Calculated properties

MnRaS<sub>3</sub> in P6<sub>3</sub>/mmc | HSE06 | computed band gap 0.78 eV
Pb2HgCrO6 in P-1 | r2SCAN+rVV10 | computed band gap 1.98 eV
FeZnGe<sub>2</sub>O<sub>6</sub> in P2<sub>1</sub>/c | HSE06 | computed band gap 1.64 eV
Tl<sub>2</sub>Ni(SeO<sub>4</sub>)<sub>2</sub>·6H<sub>2</sub>O in P2<sub>1</sub>/c | HSE06 | computed band gap 5.32 eV